Calculated properties

| compound | system | functional | remark | result |
|---|---|---|---|---|
| Si dangling bond back-bonded to one Ge, one O and one Si near the interface of HfO2/SiO2 on Si0.75Ge0.25(001) pseudomorphically strained to Si | 0.6 Å into the Si0.75Ge0.25 from interface 1, the upper (001) face of Si0.75Ge0.25 against SiO2, total charge 0, reaction: Si-F + H2O → Si-OH + HF | r²SCAN+rVV10 + transition-state theory with a kT/h prefactor | one path at one site in one model; more than one step, with one saddle converged; not checked against measurements | log10 of the forward rate constant (s⁻¹) from the ZPE-corrected barrier at 125 °C -27.4; log10 of the forward rate constant (s⁻¹) from the ZPE-corrected barrier at 400 °C -10.7; log10 k_−1 (k_−1 in s⁻¹, reverse step, ZPE-corrected) at 125 °C -4.0; log10 k_−1 (k_−1 in s⁻¹, reverse step, ZPE-corrected) at 400 °C 3.1 |
| a Si dangling bond (backed by two Si and one Ge) near the interface of SiO2 on Si0.5Ge0.5(001) strained to Si | 0.8 Å into the Si0.5Ge0.5 from interface 2, total charge 0, reaction: Si• + HF → Si-F + H | HSE06 + transition-state theory with a kT/h prefactor | one path at one site in one model; the bonds that change differ from those named; the released atom ends up bonded, not free; not checked against measurements | log10 of the forward rate constant (s⁻¹) from the ZPE-corrected barrier at 125 °C -2.2; log10 of the forward rate constant (s⁻¹) from the ZPE-corrected barrier at 400 °C 4.2; log10 k_−1 (k_−1 in s⁻¹, reverse step, ZPE-corrected) at 125 °C -11.8; log10 k_−1 (k_−1 in s⁻¹, reverse step, ZPE-corrected) at 400 °C -1.5 |
| O-vacancy defect near the SiO2/Si(001) interface, structure 2 | 1.4 Å into the Si from interface 1, total charge 0, reaction: Si-Si + HF → Si-F + H-Si | HSE06 + transition-state theory with a kT/h prefactor | one path at one site in one model; may include a change elsewhere in the stack; not checked against measurements | log10 of the forward rate constant (s⁻¹) from the ZPE-corrected barrier at 125 °C -5.1; log10 of the forward rate constant (s⁻¹) from the ZPE-corrected barrier at 400 °C 2.5; log10 k_−1 (k_−1 in s⁻¹, reverse step, ZPE-corrected) at 125 °C -10.1; log10 k_−1 (k_−1 in s⁻¹, reverse step, ZPE-corrected) at 400 °C -0.4 |
| silicon dangling bond with two Si neighbors and one O neighbor, near the interface of a HfO2/SiO2 bilayer on Si(001) | 0.5 Å into the Si from interface 4, the lower (001) face of Si against SiO2, total charge 0, reaction: Si-H + H2S → Si-SH + H2 | HISS + transition-state theory with a kT/h prefactor | one path at one site in one model; not checked against measurements | log10 of the forward rate constant (s⁻¹) from the ZPE-corrected barrier at 125 °C -8.3; log10 of the forward rate constant (s⁻¹) from the ZPE-corrected barrier at 400 °C 0.6 |
| oxygen vacancy near the a-SiO2/a-InGaZnO4 interface (model 2) | 5.4 Å into the amorphous SiO2 from interface 1, total charge 0, reaction: Si-Si + H2S → Si-SH + H-Si | r²SCAN + transition-state theory with a kT/h prefactor | one path at one site in one model; an end point may not be fully relaxed; more than one step, with one saddle converged; the path dips below its start; not checked against measurements | log10 of the forward rate constant (s⁻¹) from the ZPE-corrected barrier at 125 °C -11.9; log10 of the forward rate constant (s⁻¹) from the ZPE-corrected barrier at 400 °C -1.5 |
| a regular Si-Si bond near the interface of SiO2 on Si0.75Ge0.25(001) strained to Si | 1.6 Å into the Si0.75Ge0.25 from interface 1, total charge 0, reaction: Si-Si + HCl → Si-Cl + H-Si | HISS + transition-state theory with a kT/h prefactor | one path at one site in one model; more than one step, with one saddle converged; not checked against measurements | log10 of the forward rate constant (s⁻¹) from the ZPE-corrected barrier at 125 °C -6.8; log10 of the forward rate constant (s⁻¹) from the ZPE-corrected barrier at 400 °C 1.5; log10 k_−1 (k_−1 in s⁻¹, reverse step, ZPE-corrected) at 125 °C -0.7; log10 k_−1 (k_−1 in s⁻¹, reverse step, ZPE-corrected) at 400 °C 5.1 |
| O-vacancy defect near the interface of an amorphous Al2O3 film on amorphous In3GaZn2O8 | 5.2 Å into the amorphous Al2O3 from interface 1, total charge +1, reaction: H in the O vacancy → the vacancy + H on a nearby anion | HSE06 + transition-state theory with a kT/h prefactor | one path at one site in one model; may include a change elsewhere in the stack; not checked against measurements | log10 of the forward rate constant (s⁻¹) from the ZPE-corrected barrier at 125 °C -30.9; log10 of the forward rate constant (s⁻¹) from the ZPE-corrected barrier at 400 °C -12.8; log10 k_−1 (k_−1 in s⁻¹, reverse step, ZPE-corrected) at 125 °C -3.5; log10 k_−1 (k_−1 in s⁻¹, reverse step, ZPE-corrected) at 400 °C 3.4 |
| an O vacancy near the interface of SiO2 on the polar faces of 4H-SiC | 3.5 Å into the amorphous SiO2 from interface 1, the Si face, (0001), of 4H-SiC against SiO2, total charge 0, reaction: Si-Si + H2 → Si-H + H-Si | r²SCAN + transition-state theory with a kT/h prefactor | one path at one site in one model; not checked against measurements | log10 of the forward rate constant (s⁻¹) from the ZPE-corrected barrier at 125 °C -8.9; log10 of the forward rate constant (s⁻¹) from the ZPE-corrected barrier at 400 °C 0.2; log10 k_−1 (k_−1 in s⁻¹, reverse step, ZPE-corrected) at 125 °C -23.5; log10 k_−1 (k_−1 in s⁻¹, reverse step, ZPE-corrected) at 400 °C -8.4 |
| ordinary oxygen site in the vicinity of the interface of amorphous HfO2 on amorphous In2O3 | 4.2 Å into the amorphous In2O3 from interface 2, total charge +1, reaction: O-H → H on another O, sought towards the channel's middle | r²SCAN + transition-state theory with a kT/h prefactor | one path at one site in one model; an end point may not be fully relaxed; may include a change elsewhere in the stack; the reactants have a lower arrangement; not checked against measurements | log10 of the forward rate constant (s⁻¹) from the ZPE-corrected barrier at 125 °C 8.3; log10 of the forward rate constant (s⁻¹) from the ZPE-corrected barrier at 400 °C 10.4 |
| ordinary oxygen site in the vicinity of the interface of amorphous HfO2 on amorphous InGaZnO4 | 2.7 Å into the amorphous InGaZnO4 from interface 1, total charge +1, reaction: O-H → H on another O, sought towards the channel's middle | r²SCAN + transition-state theory with a kT/h prefactor | one path at one site in one model; may include a change elsewhere in the stack; not checked against measurements | log10 of the forward rate constant (s⁻¹) from the ZPE-corrected barrier at 125 °C 4.5; log10 of the forward rate constant (s⁻¹) from the ZPE-corrected barrier at 400 °C 8.2; log10 k_−1 (k_−1 in s⁻¹, reverse step, ZPE-corrected) at 125 °C 10.3; log10 k_−1 (k_−1 in s⁻¹, reverse step, ZPE-corrected) at 400 °C 11.6 |
| O-vacancy defect near the interface of an amorphous HfO2 film on amorphous InGa3Zn2O8 | 0.7 Å into the amorphous InGa3Zn2O8 from interface 1, total charge 0, reaction: the O vacancy + H2 → 2 H on its cations | HISS + transition-state theory with a kT/h prefactor | one path at one site in one model; an end point may not be fully relaxed; may include a change elsewhere in the stack; not checked against measurements | log10 of the forward rate constant (s⁻¹) from the ZPE-corrected barrier at 125 °C -5.8; log10 of the forward rate constant (s⁻¹) from the ZPE-corrected barrier at 400 °C 2.1 |
| nitrogen vacancy (V_N) in the vicinity of the SiO2/GaN(1-100) interface | 3.3 Å into the GaN from interface 1, total charge +2, reaction: H in the N vacancy → the vacancy + H on a nearby anion | HSE06 + transition-state theory with a kT/h prefactor | one path at one site in one model; not checked against measurements | log10 of the forward rate constant (s⁻¹) from the ZPE-corrected barrier at 125 °C -12.3; log10 of the forward rate constant (s⁻¹) from the ZPE-corrected barrier at 400 °C -1.8; log10 k_−1 (k_−1 in s⁻¹, reverse step, ZPE-corrected) at 125 °C 0.1; log10 k_−1 (k_−1 in s⁻¹, reverse step, ZPE-corrected) at 400 °C 5.6 |
| an O vacancy near the interface of monoclinic HfO2(001) on amorphous SiO2 | 2.2 Å into the amorphous SiO2 from interface 1, total charge 0, reaction: among the atoms of Si-Si + HF, a step that breaks Hf-F, O-Si, Si-F, Si-O and Si-H and forms Si-H and Si-F | HSE06 + transition-state theory with a kT/h prefactor | one path at one site in one model; a more direct path may be much lower; not checked against measurements | log10 of the forward rate constant (s⁻¹) from the ZPE-corrected barrier at 125 °C -16.3; log10 of the forward rate constant (s⁻¹) from the ZPE-corrected barrier at 400 °C -4.1; log10 k_−1 (k_−1 in s⁻¹, reverse step, ZPE-corrected) at 125 °C 7.8; log10 k_−1 (k_−1 in s⁻¹, reverse step, ZPE-corrected) at 400 °C 10.1 |
| N DB with two Si back bonds and one Ga back bond near the Si3N4/GaN interfaces on the polar faces | 1.1 Å into the amorphous Si3N4 from interface 1, the Ga face, (0001), of GaN against Si3N4, total charge 0, reaction: N• + H2 → N-H + H | RPBE + transition-state theory with a kT/h prefactor | one path at one site in one model; the released atom ends up bonded, not free; not checked against measurements | log10 of the forward rate constant (s⁻¹) from the ZPE-corrected barrier at 125 °C 10.4; log10 of the forward rate constant (s⁻¹) from the ZPE-corrected barrier at 400 °C 11.7 |
| O vacancy near the interface of a-HfO2 on ML MoS2 | 3.1 Å into the amorphous HfO2 from interface 1, total charge +1, reaction: H in the O vacancy → the vacancy + H on a nearby anion | HISS + transition-state theory with a kT/h prefactor | one path at one site in one model; not checked against measurements | log10 of the forward rate constant (s⁻¹) from the ZPE-corrected barrier at 125 °C -20.1; log10 of the forward rate constant (s⁻¹) from the ZPE-corrected barrier at 400 °C -6.4 |
| a Si dangling bond (backed by three Si) near the interface of Al2O3 on Si(001) | 0.9 Å into the Si from interface 1, the upper (001) face of Si against Al2O3, total charge 0, reaction: Si• + NH3 → Si-NH2 + H | r²SCAN + transition-state theory with a kT/h prefactor | one path at one site in one model; the bonds that change differ from those named; the released atom ends up bonded, not free; not checked against measurements | log10 of the forward rate constant (s⁻¹) from the ZPE-corrected barrier at 125 °C -6.0; log10 of the forward rate constant (s⁻¹) from the ZPE-corrected barrier at 400 °C 2.0 |
| an O vacancy near the interface of amorphous HfO2 on amorphous InGaZn4O7 | 0.9 Å into the amorphous InGaZn4O7 from interface 2, total charge 0, reaction: the O vacancy + H2 → 2 H on its cations | r²SCAN + transition-state theory with a kT/h prefactor | one path at one site in one model; more than one step, with one saddle converged; not checked against measurements | log10 of the forward rate constant (s⁻¹) from the ZPE-corrected barrier at 125 °C 9.8; log10 of the forward rate constant (s⁻¹) from the ZPE-corrected barrier at 400 °C 11.3; log10 k_−1 (k_−1 in s⁻¹, reverse step, ZPE-corrected) at 125 °C 4.6; log10 k_−1 (k_−1 in s⁻¹, reverse step, ZPE-corrected) at 400 °C 8.2 |
| an O vacancy near the interface of Al2O3 on Al0.25Ga0.75N(0001) | 1.1 Å into the amorphous Al2O3 from interface 1, the Ga face, (0001), of Al0.25Ga0.75N against Al2O3, total charge +1, reaction: H in the O vacancy → the vacancy + H on a nearby anion | HISS + transition-state theory with a kT/h prefactor | one path at one site in one model; no saddle lies above both ends; not checked against measurements | log10 of the forward rate constant (s⁻¹) from the ZPE-corrected barrier at 125 °C -19.4; log10 of the forward rate constant (s⁻¹) from the ZPE-corrected barrier at 400 °C -5.9 |
| nitrogen vacancy near the interface of silicon (001) with Si2N2O | 0.2 Å into the Si from interface 1, total charge +2, reaction: H in the N vacancy → the vacancy + H on a nearby anion | HSE06 + transition-state theory with a kT/h prefactor | one path at one site in one model; not checked against measurements | log10 of the forward rate constant (s⁻¹) from the ZPE-corrected barrier at 125 °C -14.2; log10 of the forward rate constant (s⁻¹) from the ZPE-corrected barrier at 400 °C -2.9; log10 k_−1 (k_−1 in s⁻¹, reverse step, ZPE-corrected) at 125 °C -7.7; log10 k_−1 (k_−1 in s⁻¹, reverse step, ZPE-corrected) at 400 °C 0.9 |
| an N vacancy near the interface of pseudomorphic Al0.25Ga0.75N on GaN(0001) | 1.0 Å into the Al0.25Ga0.75N from interface 1, the Ga face, (0001), of GaN against Al0.25Ga0.75N, total charge +2, reaction: H in the N vacancy → the vacancy + H on a nearby anion | HISS + transition-state theory with a kT/h prefactor | one path at one site in one model; not checked against measurements | log10 of the forward rate constant (s⁻¹) from the ZPE-corrected barrier at 125 °C -20.7; log10 of the forward rate constant (s⁻¹) from the ZPE-corrected barrier at 400 °C -6.7 |
| vacant O site near the interface of amorphous Al2O3 on bixbyite-phase In2O3(001) | 2.5 Å into the bixbyite In2O3 from interface 2, total charge +1, reaction: H in the O vacancy → the vacancy + H on a nearby anion | HISS + transition-state theory with a kT/h prefactor | one path at one site in one model; not checked against measurements | log10 of the forward rate constant (s⁻¹) from the ZPE-corrected barrier at 125 °C -12.7; log10 of the forward rate constant (s⁻¹) from the ZPE-corrected barrier at 400 °C -2.0 |
| an O vacancy near the interface of amorphous Al2O3 on amorphous InGa3Zn2O8 | 1.7 Å into the amorphous InGa3Zn2O8 from interface 2, total charge +2, reaction: H in the O vacancy + H on a nearby anion → the vacancy + H2 | r²SCAN + transition-state theory with a kT/h prefactor | one path at one site in one model; may include a change elsewhere in the stack; the reactants have a lower arrangement; not checked against measurements | log10 of the forward rate constant (s⁻¹) from the ZPE-corrected barrier at 125 °C 10.5; log10 of the forward rate constant (s⁻¹) from the ZPE-corrected barrier at 400 °C 11.7 |
| Si dangling bond back-bonded to one Ge, one O and one Si near the interface of HfO2/SiO2 on Si0.5Ge0.5(001) pseudomorphically strained to Si | 0.4 Å into the Si0.5Ge0.5 from interface 4, the lower (001) face of Si0.5Ge0.5 against SiO2, total charge +1, reaction: Si-H + H in a bond of the channel → bare Si + H2 | HISS + transition-state theory with a kT/h prefactor | one path at one site in one model; the same calculation in HSE06 missed its lab check | log10 of the forward rate constant (s⁻¹) from the ZPE-corrected barrier at 125 °C -3.4; log10 of the forward rate constant (s⁻¹) from the ZPE-corrected barrier at 400 °C 3.5; log10 k_−1 (k_−1 in s⁻¹, reverse step, ZPE-corrected) at 125 °C 1.4; log10 k_−1 (k_−1 in s⁻¹, reverse step, ZPE-corrected) at 400 °C 6.3 |
| O dangling bond with three Hf back bonds close to the interface of amorphous HfO2 on monolayer WS2 | 1.4 Å into the amorphous HfO2 from interface 2, total charge 0, reaction: O-H + H′2 → O-H′ + HH′ | r²SCAN+rVV10 + transition-state theory with a kT/h prefactor | one path at one site in one model; more than one step, with one saddle converged; not checked against measurements | log10 of the forward rate constant (s⁻¹) from the ZPE-corrected barrier at 125 °C 0.8; log10 of the forward rate constant (s⁻¹) from the ZPE-corrected barrier at 400 °C 6.0; log10 k_−1 (k_−1 in s⁻¹, reverse step, ZPE-corrected) at 125 °C 0.8; log10 k_−1 (k_−1 in s⁻¹, reverse step, ZPE-corrected) at 400 °C 6.0 |